Li2TlPO4 (I-42m)
functional: MACE-MPA-0 (machine-learned potential)
remark: without LO-TO splitting
maximum zone-center phonon frequency (no LO-TO splitting): 918 1/cm

Li3VTe4 (P-43m, No. 215)
functional: r2SCAN
remark: without LO-TO splitting
maximum zone-center phonon frequency (no LO-TO splitting): 372 1/cm

La2Rh (R-3m, No. 166), -2.4% equibiaxial strain in (0001)
functional: HSE06
remark: without LO-TO splitting
maximum zone-center phonon frequency (no LO-TO splitting): 129 1/cm

MnGaGe (P4/nmm, No. 129), -1.2% equibiaxial strain in (100)
functional: r2SCAN
electronic density of states near the Fermi level (within about 0.2 eV): 0.509 states/eV per atom
spin polarization around the Fermi energy: -21.48 %
maximum site-projected spin moment: 3.207 μB
energy relative to the unstrained structure: 2.080 meV atom⁻¹
average in-plane stress (tensile positive): -1.887 GPa
measured: unstrained MnGaGe (Cu2Sb type, P4/nmm): ordered moment = 1.66 μB (for Mn, M(I) site)

CaBiS2Br (C2/m, No. 12)
functional: r2SCAN
cell volume per atom: 27.6 Å^3/atom

TaNbWMo3 (Pm, No. 6), lattice parameters set to TaNbWRu3 values
functional: r2SCAN
electrical resistivity at 300 K: 4.6 μΩ·cm

Rb2AgZrOF5 (I4mm, No. 107)
functional: r2SCAN
lowest zone-center optical phonon frequency (negative if imaginary): -59.28 1/cm
ε_∞ (isotropic average): 2.504
long-wavelength index of refraction (isotropic average): 1.582
birefringence (n_e − n_o): 0.103

Zr2S3Te (P3m1, No. 156), +1% equibiaxial strain in (0001)
functional: r2SCAN+rVV10
cell volume per atom: 25.2 Å^3/atom

Cd4SeS3 (P-43m, No. 215)
functional: HSE06
cell volume per atom: 26.4 Å^3/atom

ZnGa3 (P-6m2, No. 187), lattice parameters set to ZnAl3 values
functional: r2SCAN
lowest zone-center optical phonon frequency (negative if imaginary): -40.17 1/cm

NbPtGe (P63mc, No. 186)
functional: PET-OMAD-S (machine-learned potential)
cell volume per atom: 16.0 Å^3/atom

HgZn3SeTe3 (Pmm2, No. 25), [100], [010] shear strain component = +2.25%
functional: HSE06
calculated VBM–CBM gap: 1.19 eV